Q: What does r2SCAN meta-GGA give for Ir2SiO7 in P21?
A: The calculated band gap is 0.00 eV.

Task: estimate the HSE06 hybrid DFT result for Cd4TeSe3 in Cm.
Answer: calculated band gap 1.26 eV

Task: estimate the r2SCAN+rVV10 result for ZrBe2C2 in P-3m1.
Answer: calculated band gap 0.00 eV

Task: estimate the r2SCAN meta-GGA result for barium carbonate in Pmmn.
Answer: calculated band gap 5.22 eV